Computed values

With r2SCAN+rVV10, we obtain for (cyclopentadienyl)indium adsorbed on a full inhibitor layer of (dimethylamino)trimethylsilane (bound by SiMe3(NMe2) → SiC5H14N* + ½ H2; 2.0 per nm²), less one molecule per cell, on Mo (110), bare (surface cell area 1.54 nm²) a shortest distance from the molecule's In to the surface's Mo of 2.67 Å, a height of the precursor's In above the undisturbed layer's top heavy atom of -2.5 Å and a net Bader charge of the adsorbed molecule of -0.81 e. With transition-state theory on r2SCAN+rVV10, we obtain for HfCl4 adsorbed on a full inhibitor layer of acetone (bound by acetone → C3H5O* + ½ H2; 4.7 per nm²), less one molecule per cell, on W (110), bare (1.48 nm² supercell, gas pressure 10 Pa) (remark: not checked against measurements; with estimated vibrations) a log10 of the equilibrium fractional coverage by the intact molecule, ignoring reactions (250 °C) of -6.9. With r2SCAN+rVV10, we obtain for the reaction [C6H5N]H* + InMe3 → [C6H5N]InMe2* + CH4 (InMe3 = trimethylindium) at a full inhibitor layer of aniline (bound by aniline + OH* → C6H6N* + H2O; 4.5 per nm²), less one molecule per cell, on amorphous Al2O3 film surface with an areal OH density of 7.2/nm² (surface cell area 1.11 nm²) (remark: not checked against measurements; one patch of a glass that a learned potential made; the slab has a lower form) a transition-state energy (relative to the separated reactants) of 0.34 eV, an activation barrier (from the adsorbed state) of 1.55 eV, a reaction energy (from the separated reactants to the adsorbed products) of -0.97 eV and a reaction energy (from the separated reactants to the separated products) of -1.07 eV. With transition-state theory on optB88-vdW//r2SCAN+rVV10, we obtain for the reaction HfCp(OMe)3 → Hf(C5H5)(OMe)2* + OMe* (HfCp(OMe)3 = (cyclopentadienyl)trimethoxohafnium) at a full inhibitor layer of butanethiol (bound by BuSH → C4H9S* + ½ H2; 6.1 per nm²) on Cu (111), bare (1.48 nm² supercell, gas pressure 10 Pa) (remark: not checked against measurements; a surface atom is drawn up, over an unknown barrier; from a constrained structure, not a true saddle; the final products' energy is unknown; with estimated vibrations) a log10 of the net rate per site in s⁻¹, ignoring competing reactions (150 °C) of -42.0, a log10 of the net rate per site in s⁻¹, ignoring competing reactions (250 °C) of -34.8 and a log10 of the net rate per site in s⁻¹, ignoring competing reactions (350 °C) of -29.8. Calculations on the reaction C5H9O2* → C4H9* + CO2 at a full inhibitor layer of pivalic acid (bound by tBuCOOH → C5H9O2* + ½ H2; 3.9 per nm²) on bare TiN(100) (1.78 nm² cell) with transition-state theory on r2SCAN+rVV10 (remark: this method missed its lab check on layers' densities and losses; from a constrained structure, not a true saddle; its electronic state is in doubt; the path was followed in a higher electronic state; the saddle may be that of another motion; with estimated vibrations) yield a Arrhenius activation energy of the forward reaction (250 °C) of 3.30 eV, a log10 of the prefactor of the forward reaction in s⁻¹ (250 °C) of 13.3, a log10 of the rate constant of the forward reaction in s⁻¹ (250 °C) of -18.5 and a log10 of the reverse rate constant in s⁻¹ (250 °C) of 6.1. With ωB97M-V//r2SCAN+rVV10, we obtain for (1,3-cyclohexadiene)(methylcyclopentadienyl)iridium adsorbed on a full inhibitor layer of (dimethylamino)trimethylsilane (bound by SiMe3(NMe2) + H* → SiC3H9* + C2H7N; 0.7 per nm²) on methylated amorphous SiO2 (a model of SiOCH), with 2.8 Si-CH3 and 1.4 OH per nm² (1.45 nm² cell) (remark: not checked against measurements; one patch of a glass that a learned potential made; the slab may have a lower form) a molecular adsorption energy (negative if bound) of -0.76 eV. Calculations on the reaction C9H22NO3Si* → C9H20O3Si + NH2* at a full inhibitor layer of (3-aminopropyl)triethoxysilane (bound by APTES → SiC9H22NO3* + H*; 1.7 per nm²) on amorphous Si3N4, surface groups: 4.3 NH2/nm² + 4.3 NH/nm² (surface cell area 1.16 nm²) with transition-state theory on HSE06-D3(BJ)//r2SCAN+rVV10 (remark: r2SCAN+rVV10 missed its lab check on layers' densities and losses; its edge-sharing tetrahedra may be unusually reactive; one patch of a glass that a learned potential made; the slab has a lower form) yield a log10 of the net rate per site in s⁻¹, ignoring competing reactions (150 °C) of -20.9, a log10 of the net rate per site in s⁻¹, ignoring competing reactions (250 °C) of -14.5, a log10 of the net rate per site in s⁻¹, ignoring competing reactions (350 °C) of -10.2 and a log10 of the net rate per site in s⁻¹, ignoring competing reactions (450 °C) of -7.0. Calculations on the reaction imidazole → C3H3N2* + H* (by C-H scission) on Ru (0001), bare (surface cell area 1.01 nm²) with r2SCAN+rVV10 yield a Bader charge of the reacting C atom at the transition state of 0.14 e and a Bader charge of the reacting H atom at the transition state of -0.02 e. Calculations on methoxo(methyl)bis(methylcyclopentadienyl)hafnium adsorbed on dimerized Si(100)-(2×1) slab bearing one OH per dimer along one side of the row and one H per dimer along the other (surface cell area 1.18 nm²) with optB88-vdW//r2SCAN+rVV10 (remark: not checked against measurements) yield a molecular adsorption energy (negative if bound) of -1.23 eV. With transition-state theory on r2SCAN+rVV10, we obtain for MoO2Cl2 adsorbed on a full inhibitor layer of bis(dimethylamino)dimethylsilane (bound by SiMe2(NMe2)2 + H* → SiC4H12N* + C2H7N; 1.7 per nm²), less one molecule per cell, on amorphous HfO2 film surface with an areal OH density of 6.7/nm² (1.19 nm² supercell, gas pressure 10 Pa) (remark: not checked against measurements; one patch of a glass that a learned potential made; with estimated vibrations) a log10 of the equilibrium fractional coverage by the intact molecule, ignoring reactions (400 °C) of -2.7. Calculations on the reaction MoF6 → MoF5* + F* (opening one of the surface's Si-Ge bonds) on Si0.5Ge0.5(100)-(2×1), with one H on each dimer atom (1.22 nm² cell, gas at 10 Pa) with transition-state theory on HSE06-D3(BJ)//r2SCAN+rVV10 (remark: r2SCAN+rVV10 missed its lab check on sticking probabilities; a spin crossing wasn't calculated; an electron probably moves on adsorption; from a constrained structure, not a true saddle; its electronic state is in doubt; one random arrangement of the alloy; the path was followed in a higher electronic state; the product can fall back, so it assumes a further step that takes 1 s; with estimated vibrations) yield a log10 of the net rate per site in s⁻¹, ignoring competing reactions (150 °C) of -4.8, a log10 of the net rate per site in s⁻¹, ignoring competing reactions (250 °C) of -6.4, a log10 of the net rate per site in s⁻¹, ignoring competing reactions (350 °C) of -7.4 and a log10 of the net rate per site in s⁻¹, ignoring competing reactions (450 °C) of -8.2. With transition-state theory on optB88-vdW//r2SCAN+rVV10, we obtain for the reaction Ru(tmm)(CO)3 → Ru(tmm)(CO)2* + CO (Ru(tmm)(CO)3 = tricarbonyl(trimethylenemethane)ruthenium) at a full inhibitor layer of (dimethylamino)trimethylsilane (bound by SiMe3(NMe2) + H* → SiC3H9* + C2H7N; 2.8 per nm²), less one molecule per cell, on native cobalt oxide, modelled as wurtzite CoO(0001) with 5.7 bridging OH/nm² (1.40 nm² supercell, gas pressure 10 Pa) (remark: not checked against measurements; this method nearly closes the oxide's gap; with estimated vibrations) a log10 of the net rate per site in s⁻¹, ignoring competing reactions (150 °C) of -10.7, a log10 of the net rate per site in s⁻¹, ignoring competing reactions (250 °C) of -8.8 and a log10 of the net rate per site in s⁻¹, ignoring competing reactions (350 °C) of -7.5. With transition-state theory on rev-vdW-DF2//r2SCAN+rVV10, we obtain for the reaction O-H* + Ru(EtCp)2 → O-Ru(EtCp)* + EtCpH (Ru(EtCp)2 = bis(ethylcyclopentadienyl)ruthenium) at a full inhibitor layer of pyridine (bound by pyridine → C5H4N* + H*; 2.0 per nm²), less one molecule per cell, on amorphous MoO3, OH coverage 4.1 nm⁻² (native MoOx model) (1.46 nm² supercell, gas pressure 10 Pa) (remark: not checked against measurements; a structure isn't fully relaxed; from a constrained structure, not a true saddle; one patch of a glass that a learned potential made; with estimated vibrations) a log10 of the net rate per site in s⁻¹, ignoring competing reactions (150 °C) of -9.1, a log10 of the net rate per site in s⁻¹, ignoring competing reactions (250 °C) of -6.5 and a log10 of the net rate per site in s⁻¹, ignoring competing reactions (350 °C) of -4.8. With transition-state theory on r2SCAN+rVV10, we obtain for tricarbonyl(trimethylenemethane)ruthenium adsorbed on a full inhibitor layer of acetylacetone (enol) (bound by Hacac + OH* → C5H7O2* + H2O; 2.5 per nm²) on model Ru native oxide: disordered RuO2 overlayer on Ru(0001), 3.8 OH per nm² (1.57 nm² supercell, gas pressure 10 Pa) (remark: not checked against measurements; one patch of a glass that a learned potential made; with estimated vibrations) a log10 of the equilibrium fractional coverage by the intact molecule, ignoring reactions (250 °C) of -5.0.